DFT results

Rb2NbI6 [Fm-3m] | rSCAN | DOS within ~0.2 eV of EF: 1.060 states/eV per atom
FeCo4In5 [P4/mmm] | DFT-r2SCAN | DOS within ~0.2 eV of EF: 0.580 states/eV per atom | spin polarisation in the vicinity of the Fermi level: -32.88 % | largest single-site spin moment (m_max): 2.730 Bohr magnetons
LuTi2FeN [P4/mmm], at 3 GPa | revTPSS | DOS within ~0.2 eV of EF: 0.969 states/eV per atom | spin polarisation in the vicinity of the Fermi level: -1.83 % | largest single-site spin moment (m_max): 2.305 Bohr magnetons
Zr4PbSiN2 [P2/m], fixed Ti4PbSiN2 cell | DFT-r2SCAN | DOS within ~0.2 eV of EF: 0.377 states/eV per atom
ScRh4Al3 [Pmmm], fixed ScRh4Ga3 cell | DFT-PBEsol | DOS within ~0.2 eV of EF: 0.287 states/eV per atom
YGaPbSi [P4/mmm] | WC | DOS within ~0.2 eV of EF: 0.475 states/eV per atom
Cd2SnSSe2 [P-3m1] | r2SCAN+rVV10 | DOS within ~0.2 eV of EF: 0.077 states/eV per atom
Hf3RhFe2Al3 [P-62m] | DFT-r2SCAN | DOS within ~0.2 eV of EF: 0.727 states/eV per atom | shear modulus (VRH average): 59.66 GPa | Hill-averaged Young's modulus: 159.4 GPa | elastic modulus C11: 234.5 GPa | elastic modulus C12: 118.1 GPa | elastic modulus C13: 143.0 GPa
ZrRu3N4 [Cmmm], at 12 GPa | TPSS | DOS within ~0.2 eV of EF: 0.866 states/eV per atom
Sc2Ni4AlSi3 [P-4m2] | DFT-PBEsol | DOS within ~0.2 eV of EF: 0.577 states/eV per atom
LaCoAl6 [P4/mmm] | DFT (LDA) | DOS within ~0.2 eV of EF: 0.416 states/eV per atom
La6In2AlGe [F222] | DFT-r2SCAN | DOS within ~0.2 eV of EF: 0.701 states/eV per atom
CsHgZnSe2 [Cmme] | DFT-r2SCAN | DOS within ~0.2 eV of EF: 0.640 states/eV per atom
InCuFe2S4 [I-42m] | DFT-r2SCAN | DOS within ~0.2 eV of EF: 0.232 states/eV per atom | largest single-site spin moment (m_max): 3.111 Bohr magnetons
Ti2Rh2ZnCu [C2/m] | MS2 | DOS within ~0.2 eV of EF: 0.650 states/eV per atom
Co2NiCu2 [C2/m] | DFT-PBEsol | DOS within ~0.2 eV of EF: 1.038 states/eV per atom | spin polarisation in the vicinity of the Fermi level: -67.98 % | largest single-site spin moment (m_max): 1.550 Bohr magnetons